Calculated properties

At the DFT-PBE level, the (001) surface of galena (PbS) (Fm-3m) (9.0 Å film) shows an ionization energy of 4.5 eV. In the lab, PbS (Fm-3m) shows an ionisation energy of 5 eV (photoemission threshold).